Computed values

DFT-r2SCAN predicts that BaF$_{6}$W (Fm$\bar{3}$m) (uniaxially strained by -2% along [001]) has an elastic strain energy of 3.525 meV per atom and a tension-positive uniaxial stress of -2.618 GPa.

PET-OMat-S (machine-learned potential) gives Pb3O4 (Pbam) (+0.75% biaxial strain in the (100) plane) an elastic strain energy of 0.760 meV per atom and a mean in-plane stress (negative in compression) of 0.883 GPa.

PET-MAD-S 1.6 (machine-learned potential) gives HfSnO4 (Cmmm) (-0.75% biaxial strain in the (100) plane) an elastic strain energy of 2.429 meV per atom and a mean in-plane stress (negative in compression) of -4.228 GPa.

PET-MAD-S 1.6 (machine-learned potential) predicts that HfNi$_{6}$Sc$_{3}$Zr$_{2}$ (C2/m) (biaxially strained by -1% in the (001) plane) has an elastic strain energy of 1.080 meV per atom and a mean in-plane stress (negative in compression) of -1.121 GPa.

r2SCAN+D4 predicts that monoclinic Cu2SiS3 (Cc) (+3.6% uniaxial strain along [001]) has an elastic strain energy of 7.349 meV per atom and a tension-positive uniaxial stress of 3.832 GPa.

DFT-r2SCAN gives Al4P3As (P-4m2) (-1.6% uniaxial strain along [100]) an elastic strain energy of 2.308 meV per atom and a tension-positive uniaxial stress of -2.201 GPa.

r2SCAN+D3(BJ) predicts that AlGaP$_{2}$ (R3m) (biaxially strained by +0.75% in the (0001) plane) has an elastic strain energy of 1.410 meV per atom and a mean in-plane stress (negative in compression) of 1.532 GPa.

rMS-RPBEl gives Pb$_{5}$Rh$_{4}$Sn$_{3}$ (P$\bar{4}$3m) (uniaxially strained by +1.2% along [110]) an elastic strain energy of 0.129 meV per atom and a tension-positive uniaxial stress of 0.308 GPa.

DFT-r2SCAN gives AsCdPSn (I2$_{1}$2$_{1}$2$_{1}$) (biaxially strained by -2% in the (100) plane) an elastic strain energy of 5.473 meV per atom and a mean in-plane stress (negative in compression) of -1.667 GPa.

SevenNet-l3i5 (machine-learned potential) predicts that AlGaNP (P3m1) (uniaxially strained by -0.75% along [11$\bar{2}$0]) has an elastic strain energy of 0.266 meV per atom and a tension-positive uniaxial stress of -0.729 GPa.

DFT-PBEsol predicts that CdCl$_{6}$Na$_{2}$Pb (R3) (uniaxially strained by +1.5% along [1$\bar{1}$00]) has an elastic strain energy of 0.408 meV per atom and a tension-positive uniaxial stress of 0.335 GPa.

DFT-PBEsol gives AlGa$_{2}$N$_{3}$ (I$\bar{4}$m2) (+1.6% strain along the [110] axis, no transverse cell relaxation) an elastic strain energy of 2.337 meV per atom and a tension-positive uniaxial stress of 4.411 GPa.

GFN1-xTB (tight binding) predicts that GeSi$_{3}$ (P$\bar{4}$m2) (+2.4% strain along the [100] axis, no transverse cell relaxation) has an elastic strain energy of 5.571 meV per atom and a tension-positive uniaxial stress of 3.201 GPa.

r2SCAN+SOC gives wolframite-type ScTaO4 (P2/c) (-2% uniaxial strain along [010]) an elastic strain energy of 2.604 meV per atom and a tension-positive uniaxial stress of -3.579 GPa.

DFT (LDA) predicts that SSeTeZn$_{3}$ (Cm) (+2.25% shear deformation between [001] and [010]) has an elastic strain energy of 1.487 meV per atom and a shear stress τ of 0.948 GPa.

r2SCAN+rVV10 gives SnO2 (Pbca) (+1.5% biaxial strain in the (001) plane) an elastic strain energy of 5.363 meV per atom and a mean in-plane stress (negative in compression) of 4.343 GPa.

HISS predicts that TaNbBi2 (Pmm2) (-1% biaxial strain in the (010) plane) has an elastic strain energy of 2.272 meV per atom and a mean in-plane stress (negative in compression) of -1.389 GPa.

DFT-PBEsol gives Li2LaAlO4 (I-42m) (+1.6% biaxial strain in the (110) plane) an elastic strain energy of 2.868 meV per atom and a mean in-plane stress (negative in compression) of 2.509 GPa.

DFT-PBEsol gives Cu$_{2}$Ga$_{2}$STe$_{3}$ (C2) (+3.6% shear deformation between [100] and [010]) an elastic strain energy of 3.970 meV per atom and a shear stress τ of 1.450 GPa.

DFT-PBEsol predicts that CdMgS$_{4}$Zn$_{2}$ (P$\bar{4}$2m) (biaxially strained by -2% in the (001) plane) has an elastic strain energy of 3.836 meV per atom and a mean in-plane stress (negative in compression) of -1.471 GPa.

PET-OMat-S (machine-learned potential) gives F$_{6}$RbTc (Fm$\bar{3}$m) (biaxially strained by +3% in the (110) plane) an elastic strain energy of 2.559 meV per atom and a mean in-plane stress (negative in compression) of 0.502 GPa.

PET-OMat-S (machine-learned potential) gives Cd$_{4}$Co (I4/m) (biaxially strained by +2.25% in the (001) plane) an elastic strain energy of 2.022 meV per atom and a mean in-plane stress (negative in compression) of 0.452 GPa.

DFT (LDA) predicts that AlIn$_{4}$P$_{4}$Sb (Imm2) (uniaxially strained by -0.75% along [010]) has an elastic strain energy of 0.416 meV per atom and a tension-positive uniaxial stress of -0.689 GPa.

DFT-PBEsol predicts that Ag3AuTeSe (R3) (+1.6% biaxial strain in the (0001) plane, other dimensions held) has an elastic strain energy of 3.873 meV per atom and a mean in-plane stress (negative in compression) of 1.613 GPa.

DFT-r2SCAN predicts that Br$_{6}$CdLi$_{2}$Sn (R3) (biaxially strained by -0.75% in the (10$\bar{1}$0) plane) has an elastic strain energy of 0.378 meV per atom and a mean in-plane stress (negative in compression) of -0.295 GPa.

PET-OMAD-S (machine-learned potential) gives pyroxene-type BiGaO$_{3}$ (+1.5% equibiaxial strain in (010), other strain components zero) an elastic strain energy of 3.636 meV per atom and a mean in-plane stress (negative in compression) of 2.717 GPa.

DFT-PBEsol gives Hf3ZrO8 (P-4m2) (-2.25% biaxial strain in the (100) plane, other dimensions held) an elastic strain energy of 15.93 meV per atom and a mean in-plane stress (negative in compression) of -10.99 GPa.

HSE06+D3(BJ) gives CdO$_{4}$Sn$_{3}$ (Amm2) (biaxially strained by +2% in the (001) plane) an elastic strain energy of 6.715 meV per atom and a mean in-plane stress (negative in compression) of 3.147 GPa.

GFN1-xTB (tight binding) gives Al$_{3}$As$_{2}$P (I$\bar{4}$m2) (+2% equibiaxial strain in (001), other strain components zero) an elastic strain energy of 7.588 meV per atom and a mean in-plane stress (negative in compression) of 2.698 GPa.

DFT-PBEsol gives silicon disulfide (Pna2$_{1}$) (biaxially strained by +1.5% in the (001) plane) an elastic strain energy of 1.873 meV per atom and a mean in-plane stress (negative in compression) of 0.892 GPa.

DFT (LDA) predicts that Ga$_{3}$InP$_{2}$Sb$_{2}$ (P$\bar{4}$m2) (biaxially strained by -2% in the (001) plane) has an elastic strain energy of 6.668 meV per atom and a mean in-plane stress (negative in compression) of -2.186 GPa.

DFT-r2SCAN gives SSnTe (I2$_{1}$2$_{1}$2$_{1}$) (uniaxially strained by -2% along [100]) an elastic strain energy of 0.776 meV per atom and a tension-positive uniaxial stress of -0.349 GPa.